Computed values

Calculations on Al4InN5 (R-3m, No. 166) with PBEsol yield a C33 of 585.3 GPa, a C44 of 157.2 GPa, a νH of 0.204, a polycrystalline longitudinal sound velocity of 9.481 km/s, a polycrystalline transverse sound velocity of 5.779 km/s and a ΘD (elastic) of 909.4 K.